DFT results

SiHCl3 adsorbed on bare C54-TiSi2(001), coverage 0.64 per nm², reacted: split into SiHCl2 (on Si and Ti) and Cl (on Ti), 1 Si-Cl bond opened | optB88-vdW (remark: not checked against measurements; the thin slab distorts; the surface is metastable, as it has a lower form; other products may be lower) | reactive adsorption energy from the gas (negative if exothermic): -2.67 eV
amorphous HfO2 with 6.7 OH per nm², reaction O-H* + HfCl4 → O-HfCl3* + HCl at a full inhibitor layer of aniline (bound by aniline + OH* → C6H6N* + H2O; 4.2 per nm²), less one molecule per cell,, 1.19 nm² cell | optB88-vdW//r2SCAN+rVV10 (remark: not checked against measurements; from a constrained structure, not a true saddle; one patch of a glass that a learned potential made; the top may be a constrained point on the way into the layer) | transition-state energy (relative to the separated reactants): -0.53 eV | shift of the transition-state energy by the inhibitor (inhibited less uninhibited surface, each at its best site): 0.96 eV
H⁺ release from [Zn(NH3)2(H2O)4]²⁺ yielding [Zn(NH3)2(OH)(H2O)2]⁺ + H2O in water | DLPNO-CCSD(T)/CBS//B3LYP-D4 plus ωB97M-V/SMD solvation with no outer waters and a literature proton hydration energy (remark: the same calculation in ωB97M-V/SMD missed its lab check; the method's mean absolute error on like measurements is 4.4 log units) | pKa at 25 °C: 5.4
the reaction O2* → 2 O* on Rh(111) precovered with 9.9 O per nm², 1.01 nm² cell | harmonic transition-state theory on optB88-vdW//rev-vdW-DF2 (remark: the same calculation in rev-vdW-DF2 missed its lab check on clean surfaces' barriers; the layer rearranges into a higher form than its reference, and a lower one may exist; the search may have missed a lower arrangement of the layer; any barrier to entering the layer is left out) | log10 of the reaction probability per collision from the gas (300 °C, if the layer doesn't block it): -5.6
Mo [Im-3m], Mo-site Ni impurity at the screw dislocation (b = 1/2⟨111⟩), b = 1/2⟨111⟩, ξ ∥ ⟨111⟩, defect repeated periodically every 8.1 Å along the line | r2SCAN on PBEsol geometries (remark: this method missed its lab check in other metals) | binding energy to the dislocation (positive if they attract): 0.91 eV
AlN, Ti(Al) center, q = +1, defect density 1×10²⁰ cm⁻³, without phonon-carrier scattering, orientational average | PBEsol (partly with r2SCAN force constants) + T-matrix and Boltzmann transport (remark: the same calculation in r2SCAN missed its lab check on dopants that give free carriers; the defect's scattering is probably a little low) | lattice thermal conductivity at 300 K (free paths limited by boundaries to 20 nm): 31.2 W/(m K) | lattice thermal conductivity at 300 K (free paths limited by boundaries to 100 nm): 72.6 W/(m K) | lattice thermal conductivity at 300 K (free paths limited by boundaries to 1000 nm): 137 W/(m K)
the gas-phase reaction TeMe2 → TeMe + Me | a collision-limit estimate on r2SCAN-D4//PBE0-D3(BJ) (remark: not checked against measurements; spin-orbit coupling is treated only roughly) | log10 of an upper bound on the high-pressure rate constant in s⁻¹ (200 °C): -4.5 | log10 of an upper bound on the high-pressure rate constant in s⁻¹ (300 °C): -0.7 | log10 of an upper bound on the high-pressure rate constant in s⁻¹ (400 °C): 2.0
COOH(ads) → CO2(ads) + H(ads) on Al-terminated γ-TiAl(110) | rev-vdW-DF2 | O-H distance in the transition state (breaking bond): 1.26 Å | magnitude of the transition state's imaginary frequency (rigid slab): 1373 cm-1 | net Bader charge on the adsorbate in the transition state: -2.56 e | zero-point correction to the forward barrier: -0.19 eV
Si, B(i) center, spin-polarized, total moment 0 μB at charge state +1 and 1 μB at charge state 0 | DD-r2SCAN + one-dimensional multiphonon theory with HSE06 coupling (remark: one charge is never the lowest (negative U); the carrier changes its orbital on the way; such values missed their lab check badly, and real capture can be far faster) | direct multiphonon capture cross-section at 300 K (hole capture at charge 0): 2.9e-16 cm²
reaction of HBr with Ga(OH)2(H2O)–AsH2 (model compound for GaAs) that cleaves the Ga–As linkage in aqueous solution, route starting with metal binding of the new group, in 1 M pre-associated etchant with 3 extra explicit solvent waters | DLPNO-CCSD(T)/CBS//B3LYP-D4 plus ωB97M-V/SMD solvation (remark: this method missed its lab check; the change with temperature is unreliable; the metal has fewer neighbors than in many solids, so may react far more easily than its film; the metal may hold too few waters; ωB97M-V's barriers on metals are below measured ones) | log10 of the Eyring rate per bond in s⁻¹ (80 °C, 1 mol/L of preassociated etchant): 0.1
bare β-phase Si3N4 (0001) surface, reaction HfCl4 → HfCl3* + Cl* (dissociative adsorption), 1.50 nm² slab cell | RPBE//r2SCAN+rVV10 (remark: not checked against measurements) | reaction energy (from the separated reactants to the product, at the best site found): -3.63 eV
InSe monolayer supported on a polar α-In2Se3-like Ga2Te3 monolayer, 1×1 polar layer strained to the 1×1 InSe lattice, with its polarization and tetrahedrally coordinated side toward the overlayer | HSE06 on r2SCAN+rVV10 geometries (remark: not checked against measurements) | conduction band offset (InSe's edge minus the polar layer's): -0.169 eV | conduction band edge of InSe relative to the vacuum below the polar layer: -4.955 eV
ZnO, Hf(Zn) center, charge state +2, free-carrier scattering neglected, defect concentration 1 × 10²⁰ cm⁻³, T = 300 K, RTA | r2SCAN + T-matrix and Boltzmann transport (remark: this method missed its lab check on dopants that give free carriers; the defect's scattering is probably a little low; the change in the bonds probably reaches beyond the atoms calculated) | phonon frequency (below which 50% of the heat is carried): 2.5 THz | phonon mean free path (below which 50% of the heat is carried): 33 nm
gaseous Ti(iPr)Cl3, name: trichloro(isopropyl)titanium | PBE0-D3(BJ)//ωB97X-D3(BJ) (remark: not checked against measurements) | vertical ionization energy: 9.42 eV | adiabatic ionization energy: 8.66 eV | vertical electron affinity: 1.66 eV | adiabatic electron affinity: 2.16 eV | anion vertical detachment energy: 2.54 eV
gas-phase reaction Nb(NtBu)F3 → Nb(NtBu)F2 + F | a collision-limit estimate on ωB97M(2)//PBE0-D3(BJ) (remark: not checked against measurements) | log10 of an upper bound on the high-pressure rate constant in s⁻¹ (200 °C): -47.8 | log10 of an upper bound on the high-pressure rate constant in s⁻¹ (300 °C): -36.3 | log10 of an upper bound on the high-pressure rate constant in s⁻¹ (400 °C): -28.3
ZrO2:Ce (Pca2₁, Ce on 6.25% of cation sites), uniform cation-plane-crossing switching path through Pbcm (oxygen crosses), (001) film, ε_biax = -1%, one quasirandom Zr30Ce2O64 cell | r2SCAN+rVV10 (remark: not checked against measurements) | switching barrier: 127.5 meV per formula unit | energy of the reversed state relative to the start, with the dopants left in place: -0.1 meV per formula unit | spontaneous polarization (half the charge switched along c): 67.5 μC/cm²
InGaZnO4 [P2/m], Li on Zn's site next to Sn on Ga's site, Ga and Zn ordered in rows, charge 0 | r²SCAN | Bader charge of O (one atom 1.3 Å from the defect's centre): -1.31 e | Bader charge of O (one atom 1.5 Å from the defect's centre): -1.30 e | Bader charge of O (one atom 2.6 Å from the defect's centre): -1.32 e | Bader charge of O (mean over 2 atoms 2.8 Å from the defect's centre): -1.31 e | Bader charge of Ga (one atom 2.8 Å from the defect's centre): 1.92 e | Bader charge of Ga (one atom 2.9 Å from the defect's centre): 1.93 e
CCHCHCC(C)O adsorbed on Ir(111) | optB88-vdW//rev-vdW-DF2 (remark: the same calculation in rev-vdW-DF2 missed its lab check) | formation energy (against CH4(g), H2O(g) and H2(g)): 7.08 eV
amorphous SiO2 with 4.1 OH per 100 Å² of surface, reaction OH* + Si(OH)(OtBu)3 → C12H27O4Si* + H2O (Si(OH)(OtBu)3 = tris(tert-butoxy)(hydroxy)silane), 1.45 nm² supercell, gas pressure 10 Pa | transition-state theory on ωB97M-V//r2SCAN+rVV10 (remark: r2SCAN+rVV10 missed its lab check on sticking probabilities; one patch of a glass that a learned potential made; the slab has a lower form; with estimated vibrations) | Arrhenius activation energy of the reaction from the adsorbed state (250 °C): 1.46 eV | log10 of the rate constant of the reaction from the adsorbed state in s⁻¹ (250 °C): -1.4 | log10 of the reverse rate constant in s⁻¹ (250 °C): -2.1 | log10 of the reaction probability per collision (250 °C): -7.0
the gas-phase silylation RhCl(CO)2 + SiH4 → Rh(SiH3)(CO)2 + HCl | CCSD(T)//ωB97X-D3(BJ) (remark: not checked against measurements) | reaction enthalpy at 298 K: 24.4 kJ/mol
gas-phase dissociation nBuNH2⁺ → nPr + CH2NH2⁺, parent molecule: butylamine | ωB97M-V//ωB97X-D3(BJ) (remark: not checked against measurements) | dissociation energy at 0 K: 1.10 eV
Ni(iPr-dad) adsorbed on Ni-terminated δ-Ni2Si(100) (axes b < a < c), iPr-dad: 1,4-diisopropyl-1,4-diazabutadiene | rev-vdW-DF2 (remark: this method missed its lab check) | formation energy (against Ni(s), CH4(g), NH3(g) and H2(g)): 5.56 eV
solution-phase reaction HF + SiF3(SiH2OH) → SiHF3 + SiH2F(OH) (solvent: water), 1 M undissociated species in pure water, implicit solvent only | PBE0-D3(BJ)/SMD//B3LYP-D4 (remark: checked against only a few measurements; the continuum hydrates HF too weakly) | Gibbs energy of reaction at 25 °C: -142.1 kJ/mol
surface vacancy on fcc Cu(111), unreconstructed surface, larger 150-site supercell | RPBE (remark: the same calculation in r2SCAN missed its lab check on pure metals' adatoms) | migration barrier: 0.63 eV